r2SCAN+SOC gives monoclinic C₁₂H₁₉N₃O₄ (Pc) a SOC-induced valence-band spin splitting of 0.00 meV and a spin splitting of the conduction band of 0.00 meV.
r2SCAN+SOC gives triclinic KTlS₄ (P1) a SOC-induced valence-band spin splitting of 13 meV, a valence-band spin-splitting coefficient α of 0.43 eV Å, a spin splitting of the conduction band of 52 meV and a conduction-band spin-splitting coefficient α of 0.86 eV Å.
r2SCAN+SOC predicts that monoclinic Ba₂Mg₂Sb₃ (C2/m) has a SOC-induced valence-band spin splitting of 0.00 meV, a valence-band spin-splitting coefficient α of 0.00 eV Å, a spin splitting of the conduction band of 0.00 meV and a conduction-band spin-splitting coefficient α of 0.00 eV Å.
r2SCAN+SOC predicts that triclinic C₁₀H₁₈O₃ (P1̄) has a SOC-induced valence-band spin splitting of 0.00 meV, a valence-band spin-splitting coefficient α of 0.00 eV Å, a spin splitting of the conduction band of 0.00 meV and a conduction-band spin-splitting coefficient α of 0.00 eV Å.
r2SCAN+SOC gives PbVSbO6 (P312) a SOC-induced valence-band spin splitting of 0.00 meV and a spin splitting of the conduction band of 0.00 meV.
r2SCAN+SOC predicts that trigonal Ba₃ThZr₂O₉ (P3̄m1) has a SOC-induced valence-band spin splitting of 0.00 meV, a valence-band spin-splitting coefficient α of 0.00 eV Å, a spin splitting of the conduction band of 0.00 meV and a conduction-band spin-splitting coefficient α of 0.00 eV Å.
r2SCAN+SOC predicts that triclinic BaGa₂GeS₆ (BGGS) (P1) has a SOC-induced valence-band spin splitting of 10 meV and a spin splitting of the conduction band of 4 meV.
r2SCAN+SOC predicts that Tl4GeSe4 (C2/c) has a SOC-induced valence-band spin splitting of 0.00 meV, a valence-band spin-splitting coefficient α of 0.00 eV Å, a spin splitting of the conduction band of 0.00 meV and a conduction-band spin-splitting coefficient α of 0.00 eV Å.
r2SCAN+SOC predicts that Ca2Zn(BO3)2 (C2/m) has a SOC-induced valence-band spin splitting of 0.00 meV, a valence-band spin-splitting coefficient α of 0.00 eV Å, a spin splitting of the conduction band of 0.00 meV and a conduction-band spin-splitting coefficient α of 0.00 eV Å.
r2SCAN+SOC predicts that monoclinic CdPSe₂S (C2/m) has a SOC-induced valence-band spin splitting of 0.00 meV, a valence-band spin-splitting coefficient α of 0.00 eV Å, a spin splitting of the conduction band of 0.00 meV and a conduction-band spin-splitting coefficient α of 0.00 eV Å.
r2SCAN+SOC predicts that K2NaTlF6 (Fm-3m) has a SOC-induced valence-band spin splitting of 0.00 meV, a valence-band spin-splitting coefficient α of 0.00 eV Å, a spin splitting of the conduction band of 0.00 meV and a conduction-band spin-splitting coefficient α of 0.00 eV Å.
r2SCAN+SOC gives orthorhombic C₄H₁₁NO₄ (Pca2₁) a SOC-induced valence-band spin splitting of 0.00 meV and a spin splitting of the conduction band of 1 meV.
r2SCAN+SOC predicts that monoclinic BS₂F₃ (C2/c) has a SOC-induced valence-band spin splitting of 0.00 meV, a valence-band spin-splitting coefficient α of 0.00 eV Å, a spin splitting of the conduction band of 0.00 meV and a conduction-band spin-splitting coefficient α of 0.00 eV Å.
r2SCAN+SOC predicts that orthorhombic Sr₂ScAlSe₅ (Cmc2₁) has a SOC-induced valence-band spin splitting of 0.00 meV, a valence-band spin-splitting coefficient α of 0.06 eV Å and a spin splitting of the conduction band of 0.00 meV.
r2SCAN+SOC gives tetragonal Rb₂PtBr₄ (I4/mmm) a SOC-induced valence-band spin splitting of 0.00 meV, a valence-band spin-splitting coefficient α of 0.00 eV Å, a spin splitting of the conduction band of 0.00 meV and a conduction-band spin-splitting coefficient α of 0.00 eV Å.
r2SCAN+SOC gives monoclinic Cs₂USb₂S₆ (C2/m) a SOC-induced valence-band spin splitting of 0.00 meV, a valence-band spin-splitting coefficient α of 0.00 eV Å, a spin splitting of the conduction band of 0.00 meV and a conduction-band spin-splitting coefficient α of 0.00 eV Å.